Computed values

amorphous form of InGaZnO$_4$, Ga atom (neighbours O at 1.89, 1.91, 1.96, 1.98 and 2.13 Å; nearest metal Ga at 3.14 Å), defect-free, quenched sample 5 / r²SCAN ΔSCF (remark: not checked against measurements; a learned potential made the glass) / Ga 2p chemical shift in binding energy, referenced to the average of all Ga sites in the defect-free film 0.39 eV
amorphous Ga2O3, Ga atom (neighbours O at 1.83, 1.83, 1.87 and 1.88 Å; nearest metal Ga at 2.91 Å; 2.17 Å from the defect) at an O vacancy (charge +2; the missing O was bonded to 4 Ga; nearest metals Ga at 2.1 Å, Ga at 2.2 Å, Ga at 2.3 Å, Ga at 2.4 Å and Ga at 3.3 Å) / r²SCAN ΔSCF (remark: not checked against measurements; a learned potential made the glass; without the cell's charged background, about 0.2 eV higher per unit of positive charge) / Ga 2p chemical shift in binding energy, referenced to the average of all Ga sites in the defect-free film 0.44 eV
α-GaN, zinc substituting for gallium (ZnGa), charge -1, atom: Ga with 4 N at 1.91 to 1.96 Å, 3.2 Å from the defect / r²SCAN ΔSCF (remark: such values missed their lab check, which had only other elements) / Ga 2p core-level shift relative to the perfect crystal -0.50 eV / Ga 2p initial-state CLS vs. defect-free bulk -0.49 eV / final-state contribution to the Ga 2p core-level shift relative to the perfect crystal -0.01 eV
ZB GaAs, lithium interstitial (Li$_{\mathrm{i}}$), charge +1, atom: Ga with 4 As at 2.44 to 2.50 Å and 1 Li at 2.89 Å, 2.9 Å from the defect / r²SCAN ΔSCF (remark: such values missed their lab check, which had only other elements; one k-point can split like atoms by about 0.3 eV) / Ga 2p core-level shift relative to the perfect crystal 0.32 eV / Ga 2p initial-state CLS vs. defect-free bulk 0.33 eV / final-state contribution to the Ga 2p core-level shift relative to the perfect crystal -0.01 eV